FePO4 (ferric orthophosphate) [P-1], point defect Va_Fe (q = 0), 36-atom host supercell | HSE06 (remark: doubtful) | computed widest gap near the Fermi level: 1.211 eV | computed gap between filled and empty levels: 1.211 eV | net spin moment of the cell: 6 μB | largest spin moment on one atom: 4.088 μB
Zr6S3Se8Cl, 2D sheet, intermediate pair configuration | HSE06 (remark: doubtful: the k-mesh, or the interpolation on it, may be too coarse) | computed widest gap near the Fermi level: 1.030 eV
rhombohedral diantimony tritelluride, point defect Si_Te (3-fold site), 4.76% Si doping | HSE06 | computed widest gap near the Fermi level: 0.242 eV | computed gap between filled and empty levels: 0.048 eV [observed: undoped Sb2Te3 (R-3m): band gap = 0.3 eV (300 K)]
Zn3GaAlN4 [Cc], Ge substituting for Al, 16.7% Ge | vdW-DF3-opt2 | computed widest gap near the Fermi level: 0.824 eV | computed gap between filled and empty levels: 0.000 eV
WMo3S4Se4 [Imm2], point defect Cr_Mo (next to 3 S and 3 Se), sublattice concentration 1/6 | rVV10 | computed widest gap near the Fermi level: 0.603 eV | computed gap between filled and empty levels: 0.603 eV
Sr6ZrO8 [Fm-3m], point defect P_O (6-fold site), 6.25% P doping | LDA+SOC | computed widest gap near the Fermi level: 2.373 eV | computed gap between filled and empty levels: 0.000 eV
Ge5S2Se2Te [R3m], point defect Se_S (q = 0) (site 1 of 2), 40-atom host supercell | PBEsol0+SOC | computed widest gap near the Fermi level: 0.802 eV | computed gap between filled and empty levels: 0.802 eV
MgCd5HgTe7 [P1], point defect Mg_Cd (q = 0) (site 2 of 5), 28-atom host supercell | PBEsol | computed widest gap near the Fermi level: 0.721 eV | computed gap between filled and empty levels: 0.721 eV
Sc2InAl2N5 [Imm2], neutral Sc-on-Al antisite (site 1 of 2), 50-atom cell | DD-r2SCANH+SOC | computed widest gap near the Fermi level: 2.696 eV | computed gap between filled and empty levels: 2.696 eV
zinc-blende beryllium monosulfide, point defect Sn_Be, sublattice concentration 1/27 | HISS | computed widest gap near the Fermi level: 2.392 eV | computed gap between filled and empty levels: 1.295 eV [observed: undoped BeS (F-43m): band gap = 5.5 eV]
ZrSHCl [R3m], point defect Cl_S (q = 0), 28-atom host supercell | rev-vdW-DF2 | computed widest gap near the Fermi level: 2.221 eV | computed gap between filled and empty levels: 0.000 eV
FeSi-type cobalt monosilicide | HSE06 | computed widest gap near the Fermi level: 0.211 eV | computed gap between filled and empty levels: 0.000 eV